First-principles data

Within r²SCAN + harmonic transition-state theory, F migration by the interstitial mechanism in Al in Fm-3m (remark: not checked against measurements; most of the impurity would be trapped at vacancies, so a measured diffusivity would be lower) is found to have a log10 diffusivity (m²/s, T = 100 °C) of -14.7, a log10 diffusivity (m²/s, T = 400 °C) of -11.2, a log10 diffusivity (m²/s, T = 800 °C) of -9.5, an activation energy for diffusion from the Arrhenius slope at 400 °C of 0.58 eV and a log10 of the diffusion pre-exponential factor D0 (m²/s) at 400 °C of -6.8.

An O atom (bonded to 3 In and 1 Ga at 2.04 to 2.38 Å) in a-InGaZnO4 (defect-free quenched configuration #5) was studied in r²SCAN with semicore states (remark: such values missed their lab check; a learned potential made the glass), where its ¹⁷O quadrupolar coupling constant C_Q equals -1.17 MHz.

Within r²SCAN+rVV10//rev-vdW-DF2, the surface reaction Al(C2H5)Cl_ads → AlCl_ads + C2H5_ads on Al3Ta(110), Al termination (remark: the same calculation in rev-vdW-DF2 missed its lab check; no saddle, and the path may rise further; the top lies below the separated reactants or products) is found to have a maximum energy along the proposed reaction path, relative to the adsorbed reactant of 0.61 eV.

polar orthorhombic (Pca21) HfO2 with Sc on 6.25% of the cation sites and compensating vacancies on 1.56% of the O sites ((111) growth plane, -3% biaxial strain, disorder represented by a single quasi-random Hf30Sc2O63 supercell) was studied in r²SCAN+rVV10, where its mass density ρ equals 10.460 g/cm^3 and its effective IR-active phonon frequency equals 328 cm^-1.